Q: What does r2SCAN meta-GGA give for an O atom (neighbours Zn at 1.85 Å (which has 3 O), Zn at 1.89 Å (4 O), Zn at 1.89 Å (4 O); 3.74 Å from the defect) at an O vacancy (charge 0; the missing O was bonded to 1 In and 3 Zn; nearest metals Zn at 1.8 Å, Zn at 1.9 Å, In at 2.2 Å, Zn at 2.8 Å and Zn at 3.4 Å) in amorphous In-Zn oxide (In:Zn = 1:3) (remark: such values missed their lab check; a learned potential made the glass)?
A: The ¹⁷O quadrupolar coupling constant C_Q is 3.39 MHz and the EFG tensor asymmetry is 0.71.

Task: estimate the optB88-vdW//rev-vdW-DF2 result for CH₃CH₂CH adsorbed on the Si-terminated Mo₅Si₃(110) surface (remark: the same calculation in rev-vdW-DF2 missed its lab check).
Answer: formation energy relative to CH₄(g) and H₂(g) 1.69 eV

Task: estimate the DD-PBE0 on HSE06 geometries result for the gallium–molybdenum complex (Ga_In–Mo_In) in c-indium sesquioxide (charge +2, spin 1/2, on the In site with 6 O at a mean 2.19 Å and the In site with 6 O at a mean 2.19 Å, about C1 symmetry, nucleus: In with 6 O at 2.15 to 2.35 Å, 3.36 Å from the atom with the most spin).
Answer: ¹¹⁵In nuclear quadrupole coupling constant 207 MHz and net spin within the atom's Voronoi cell 0.003 electrons

Task: estimate the rev-vdW-DF2 result for HCOOH* → HCO* + OH* on Ru(10-15) precovered with 8.9 O atoms/nm² (1.35 nm² surface supercell) (remark: the barrier may be too high, as the path starts above the reactants' lowest state; the layer rearranges into a higher form than its reference, and a lower one may exist; the search may have missed a lower arrangement of the layer).
Answer: r(C···O) of the scissile bond in the transition structure 2.19 Å, ν‡ (magnitude of the imaginary frequency, fixed slab) 121 1/cm, q_ads(TS), net Bader charge -0.48 e and ΔZPE‡ (forward) -0.09 eV

Q: What does HSE06 hybrid DFT give for the strontium–tantalum complex (Sr_Hf–Ta_Hf) in monoclinic hafnium dioxide in P2₁/c (charge 0, spin 1/2, about C1 symmetry, nucleus: Hf with 7 O at 2.03 to 2.23 Å, 3.09 Å from the atom with the most spin)?
A: The net spin within the atom's Voronoi cell is -0.004 electrons and the d-orbital spin population in the atom's PAW sphere is -0.004 electrons.

Task: estimate the result of a collision-limit estimate on ωB97M(2)//PBE0-D3(BJ) for the gas-phase reaction Rh(C5Me5)(CO)2 → Rh(CO)2 + C5Me5 (remark: not checked against measurements; far from the other functionals).
Answer: upper bound on log10(k∞/s⁻¹) at 200 °C -24.6, upper bound on log10(k∞/s⁻¹) at 300 °C -16.8 and upper bound on log10(k∞/s⁻¹) at 400 °C -11.3

Q: What does r2SCAN meta-GGA give for a Zn atom (bonded to 4 O; to 5 O without the defect; 2.39 Å from the defect) at an O vacancy with one H 2.2 Å away (charge -1; as H on metal; the missing O was bonded to 2 Ga and 1 Zn; the metals nearest to the vacant site are Ga at 1.4 Å, Ga at 1.6 Å, Zn at 2.4 Å, Ga at 2.7 Å and Zn at 3.1 Å) in gallium zinc oxide (amorphous, 5 Ga per 1 Zn) (remark: not checked against measurements; a learned potential made the glass; metals trap two of the electrons; without the cell's charged background, about 0.2 eV higher per unit of positive charge; with the core hole its sign may differ)?
A: The initial-state contribution to the Zn 1s binding energy shift from the average over Zn atoms in the defect-free film is 0.44 eV and the Zn 1s binding energy shift in the initial-state approximation, relative to the same atom without the defect is 0.51 eV.

Task: estimate the DFT (PBEsol) result for an isolated Au adatom on Ag(110) (remark: the same calculation in r2SCAN+rVV10 missed its lab check on barriers).
Answer: hopping diffusion barrier E_hop along the lowest-barrier direction 0.411 eV, adatom migration barrier for hopping in the second most favorable direction 1.139 eV and Ea (exchange mechanism, adatom with surface atom) 0.322 eV

Q: What does DD-PBE0 on HSE06 geometries give for gallium-site palladium in cubic gallium(III) arsenide (charge -1, spin 1, about C3v symmetry, nucleus: As with 3 Ga at 2.42 to 2.45 Å and 1 Pd at 2.44 Å, 2.44 Å from the atom with the most spin, mean of 3 alike) (remark: the ground state is unsure; sensitive to the k-mesh; the isotropic part lacks core polarization)?
A: The Fermi contact hyperfine constant of ⁷⁵As is 123 MHz and the axial hyperfine interaction parameter b for ⁷⁵As (where A∥ = a + 2b) is 31.3 MHz.

Q: What does ωB97X-D3(BJ) give for the gas-phase protolysis SiH3N(CH3)2 + (CH3)2NNH2 → SiH2(N(CH3)2)(NHN(CH3)2) + H2?
A: The activation entropy at 298 K and 1 bar relative to the separated reactants on the singlet surface is -191.9 J/(mol K) and the ZPVE term in the enthalpy barrier for the singlet channel with respect to infinitely separated reactants is -4.1 kJ/mol.

Task: estimate the r2SCAN meta-GGA result for Ge interstitial in a-Si₄O₅N₂ (net charge +1, mean of per-cell minimum-energy sites) (remark: this method missed its lab check; a learned potential made the glass; charge or spin leaves the guest in some cells).
Answer: nearest-neighbour distance from Ge 1.96 Å

Q: What does HSE06 on r2SCAN geometries give for a Ga atom (bonded to 4 O; 3.00 Å from the defect) at an O vacancy with one H 3.8 Å away (charge -1; as H on metal; the missing O was bonded to 2 Ga and 1 Zn; the metals nearest to the vacant site are Zn at 1.7 Å, Ga at 1.8 Å, Zn at 2.1 Å, Zn at 2.4 Å and Zn at 2.8 Å) in gallium zinc oxide (amorphous, 1 Ga per 2 Zn) (remark: such values missed their lab check; a learned potential made the glass; metals trap two of the electrons, and in HSE06 such forms are almost never as stable as charge +1)?
A: The ⁷¹Ga quadrupole coupling C_Q (eQV_zz/h) is 29.0 MHz.

Task: estimate the r2SCAN+rVV10 result for a single Co atom adsorbed on the Ir(111) surface at a biaxial tensile strain of 3%.
Answer: distance to the closest Ir atom at the energetically most favorable site 2.41 Å, Δz from the clean surface's topmost atom, at the most stable binding site 1.67 Å, Bader charge at the most stable site 0.47 e, absolute Hirshfeld spin moment of the adatom at its most stable site 2.30 Bohr magnetons and relative energy of the hcp site with respect to the fcc site -0.122 eV

Task: estimate the RPBE result for a periodically ordered alloy containing 1 Rh_W per 16 W lattice sites in tungsten in Im-3m (uncharged W₁₅Rh ordered cell, symmetry Pm-3m, pulled along [100] under uniaxial stress).
Answer: σ_true at 15% tensile strain 21.1 GPa

Task: estimate the r2SCAN meta-GGA result for interstitial Ag in rutile MgF2 in P42/mnm (remark: the guest may have taken a host atom's site).
Answer: net atomic charge of Ag from Bader analysis, defect charge state +2 1.26 e, net atomic charge of Ag from Bader analysis, defect charge state +1 0.74 e and net atomic charge of Ag from Bader analysis, defect charge state -1 -0.65 e

Task: estimate the r2SCAN on HSE06 geometries result for gallium-site tungsten in beta-gallia in C2/m (charge 0, spin 3/2, on the Ga site with 6 O at a mean 2.00 Å, about Cs symmetry, nucleus: Ga with 4 O at 1.83 to 1.86 Å, 3.36 Å from the atom with the most spin, mean of 2 alike).
Answer: CQ(⁶⁹Ga) 14.3 MHz and net spin within the atom's Voronoi cell 0.008 electrons

Q: What does r2SCAN+rVV10 give for calcium and tantalum co-doped ZrO₂, monoclinic P21/c polymorph, 6.25% and 12.5% of cation sites respectively (stress-free, Zr₂₆Ta₄Ca₂O₆₄ SQS supercell, one configuration)?
A: The density is 6.251 g/cm^3 and the effective frequency of the polar phonons is 342 1/cm.

Task: estimate the HSE06 on r2SCAN geometries result for an O atom (bonded to 1 In, 1 Ga and 1 Zn; 3.23 Å from the defect) at interstitial H (charge -1; as a hydroxyl; nearest metals Ga at 2.5 Å, In at 2.7 Å, In at 2.8 Å, In at 3.0 Å and Ga at 3.0 Å) in amorphous In-Ga-Zn oxide (In:Ga:Zn = 2:3:1) (remark: such values missed their lab check; a learned potential made the glass; it may ionize in a larger cell; metals trap two of the electrons, and in HSE06 such forms are almost never as stable as charge +1).
Answer: ¹⁷O quadrupolar coupling constant C_Q 4.41 MHz

Task: estimate the r2SCAN+rVV10 result for the band of the bend of OH bonded to Si (mixed with the Si-O stretch of OH bonded to Si; motion of the slab's own bonds; the lower in wavenumber of 2 such; 2 modes per cell) at the reacting site after the step O-SiMe3* + AlCl3 → O-AlCl2* + SiMe3Cl (earlier: SiMe3(NMe2) binds at O-H and loses NMe2 as HNMe2) on low-cristobalite SiO₂(101) (single-silanol coverage: 4.9 nm⁻²) (1.6 nm² supercell) (remark: not checked against measurements; the product may have lower forms).
Answer: IR intensity per cell with the field normal to the surface 44 km/mol

Q: What does TASK give for interstitial O near the interface of SiO2 on the polar faces of Al0.25Ga0.75N (5.7 Å into the amorphous SiO2 from interface 2, the N face, (000-1), of Al0.25Ga0.75N against SiO2, bonded to 1 O + 1 Si at charge +1, bonded to 1 Ga + 1 Si at charge -2) (remark: one site in one model; shallow levels aren't counted; includes a wider rearrangement of the stack; the defect moves or rebonds away from this site; its depth differs with its charge)?
A: The equilibrium trap charge state with the Fermi level at Ev of Al₀.₂₅Ga₀.₇₅N is 0.00 e and the thermodynamically stable charge state at EF = E_CBM in Al₀.₂₅Ga₀.₇₅N is -2 e.

Task: estimate the RPBE on rescaled r2SCAN geometries result for an extra Cl atom in amorphous W2C (in one cell, at the highest saddle of the easiest endless path, with nearby atoms W 2.38, W 2.39, W 2.41, W 2.43, C 2.55, C 2.55, C 2.60, W 2.82 Å away, without zero-point energy) (remark: not checked against measurements; a most stable site has a host atom moved to another place, and a lower one may have been missed; for H in metallic glasses such barriers are mostly above the measured ones; a learned potential made the glass).
Answer: Ea,diff 3.03 eV

Q: What does PBEsol on HSE06 geometries give for Mo on Si's site in 3C-SiC in F-43m (3C polytype, charge +1, spin 1/2, about D2d symmetry, nucleus: C with 4 Si at 1.87 to 1.89 Å, 4.77 Å from the atom with the most spin, mean of 8 alike)?
A: The isotropic HFCC for ¹³C is 3.83 MHz, the dipolar ¹³C hyperfine coupling constant T (A∥ = a_iso + 2T) is 0.43 MHz and the net spin within the atom's Voronoi cell is 0.004 electrons.

Task: estimate the HSE06 hybrid DFT result for As on Si's site near the interface of pseudomorphic Si0.75Ge0.25 on Si(001) (2.1 Å into the Si0.75Ge0.25 from interface 1, at a site bonded to 4 Si) (remark: one site in one model).
Answer: net spin magnetic moment in charge state +1 0.00 Bohr magnetons, nearest-neighbor distance of the As atom, to Si, charge state +1 2.418 Å and q_IAO(As), charge state +1 0.02 e

Task: estimate the LAK on r2SCAN geometries result for an In atom (bonded to 6 O at 2.11 to 2.41 Å) in amorphous mixed oxide of indium, gallium and zinc in the atomic proportions 3:1:1 (melt-quench model no. 7, without defects) (remark: such values missed their lab check, which had only other elements; a learned potential made the glass).
Answer: ¹¹⁵In C_Q -198 MHz

Q: What does transition-state theory with Eckart tunneling on r2SCAN-D4//ωB97X-D3(BJ) give for the gas-phase oxidative insertion of Rh(cod)(acac) into CH₃OH to form RhH(CH₃O)(cod)(acac) (acac: acetylacetonate, cod: 1,5-cyclooctadiene) (remark: the same calculation in ωB97M-V missed its lab check on rates; may be far slower at low pressure)?
A: The log10 of the high-pressure-limit rate constant (cm³ molecule⁻¹ s⁻¹) at 100 °C is -32.6, the log10 of the high-pressure-limit rate constant (cm³ molecule⁻¹ s⁻¹) at 200 °C is -28.9, the log10 of the high-pressure-limit rate constant (cm³ molecule⁻¹ s⁻¹) at 300 °C is -26.4 and the log10 of the high-pressure-limit rate constant (cm³ molecule⁻¹ s⁻¹) at 400 °C is -24.7.

Q: What does r2SCAN+rVV10 give for a bilayer of GaSe-type GaInS2 (S-Ga-In-S from the bottom) on HfSe2 in AbC BccB stacking (stacking order: bottom → top, anions: uppercase, in-plane lattices: strained to match) (remark: not checked against measurements)?
A: The energy relative to AbC AbbA stacking is 13.94 meV per unit cell, the interlayer gap Δz between the interfacial atomic planes is 3.222 Å, the electrostatic potential jump from the vacuum below to the vacuum above is -398.8 mV, the rigid-layer shear mode frequency is 11.6 1/cm, the interlayer breathing frequency ωLB in the rigid-layer model is 27.1 1/cm and the Δne transferred from the lower to the upper layer is 0.47 ×10¹² cm⁻².

Q: What does DFT (PBEsol) give for V on Si's site in beta-Si3N4 in P63/m (charge +1)?
A: The V self-force constant along the softest principal axis is 31.9 eV/Å², the intermediate principal value of the onsite force-constant tensor Φii of the vanadium atom is 38.1 eV/Å² and the largest eigenvalue of the on-site force-constant matrix of V is 44.9 eV/Å².

Task: estimate the LAK on r2SCAN geometries result for a Ga atom (bonded to 4 O at 1.84 to 1.87 Å) in amorphous mixed oxide of indium, gallium and zinc in the atomic proportions 1:3:2 (melt-quench model no. 6, without defects) (remark: such values missed their lab check; a learned potential made the glass).
Answer: ⁷¹Ga quadrupole coupling C_Q (eQV_zz/h) 18.9 MHz

Q: What does r2SCAN+rVV10 with HSE06 band edges give for fluorine in an interstitial position in wurtzite cadmium selenide in P6₃mc (remark: a lower state may be missing; spin-orbit coupling matters here, and is left out)?
A: The (+/−) charge transition level above the VBM is 0.24 eV and the (+/−) charge transition level below the CBM is 1.34 eV.

Q: What does PBE0-D3(BJ) on r2SCAN+rVV10 geometries give for the reaction La-O + CH3OH → La-OCH3 + H-O of one molecule with one La-O bond in vitreous LaAlO₃ (for one 2.33 Å La–O linkage taken as typical, its attacked La having 7 bonds to O and its outgoing O having 1 to Al and 2 to La, at 98° and 131° to the linkage) (remark: a learned potential made the glass)?
A: The calculated zone-center band gap of the bare supercell before adding the molecule is 6.04 eV and the calculated Γ-point band gap of the supercell in the pre-reaction complex is 6.01 eV.

Q: What does HSE06 + one-dimensional multiphonon theory give for gallium-site antimony in CuAu-I ordered InGaAs₂ in P-4m2 (N↑ − N↓ equivalent to 0 μB at q = +2 and 1 μB at q = +1) (remark: other routes probably dominate; such values missed their lab check badly, and real capture can be far faster)?
A: The direct multiphonon hole capture cross-section at 300 K, charge state +1 is 4.6e-19 cm², the direct multiphonon hole capture cross-section at 150 K, charge state +1 is 1.9e-20 cm², the direct multiphonon hole capture cross-section at 450 K, charge state +1 is 1.9e-18 cm², the Cp (300 K, direct multiphonon capture, defect charge q = +1 before capture) is 8.1e-12 cm³/s and the local Arrhenius activation energy of the cross-section for capturing a hole at charge +1, near 300 K is 0.10 eV.

Q: What does HSE06 hybrid DFT give for O vacancy with 2 added F atoms near the amorphous HfO₂/amorphous Al₂O₃ interface (at a depth of 0.1 Å in amorphous Al₂O₃ from interface 1) (remark: one site in one model; shallow levels aren't counted; includes a wider rearrangement of the stack; its depth differs with its charge)?
A: The energetically favored charge state with the Fermi level at the top of the valence band of amorphous HfO₂ is 2 e and the stable defect charge for the Fermi level at the bottom of the conduction band of amorphous HfO₂ is 0.00 e.